Computed values

| Crystal | Symmetry | Functional | Mixing energy relative to BiSbAs2 and BiSbP2 in the Pm structure [meV per atom] |
|---|---|---|---|
| BiSbAsP | P1 | r²SCAN | 3.732 |